Simulation summary

With optB88-vdW//rev-vdW-DF2, we obtain for atomic H on Si-terminated NbSi<sub>2</sub>(10-12) with 13.7 Si per nm² preadsorbed (1.53 nm² cell) (remark: the same calculation in rev-vdW-DF2 missed its lab check on clean surfaces; the layer has a lower arrangement that the search missed) a formation energy relative to H<sub>2</sub>(g) of -0.49 eV and a change in E<sub>ads</sub> with respect to the pristine surface (positive = less strongly bound) of -0.07 eV.